Within r²SCAN, Mg₅In₂Al (I4/mmm) is found to have an imaginary part of the interband dielectric function at 3 eV of 5.8 and an imaginary part of the interband dielectric function at 5 eV of 1.1.